| crystal | case | theory | remark | energy of the overall reaction per atom removed [eV] |
|---|---|---|---|---|
| fluorinated m-ZrO2(-111) with 18.0 F/nm² | reaction Zr* + 4 F* + 2 Si(CH3)3(OCH3)(g) → Zr vacancy + ZrF2(OCH3)2(g) + 2 SiF(CH3)3(g) at a top Zr atom (originally bonded to already come out onto the surface, 6.4 Å from its site, and has 6 F), for a reconstructed variant of the surface, lateral cell area 1.33 nm² | HSE06-D3(BJ)//r²SCAN+rVV10 | r2SCAN+rVV10 missed its lab check on which materials etch; the surface has many rebuilt forms, and lower ones may exist; the surface is metastable, as it has a lower form | 2.17 |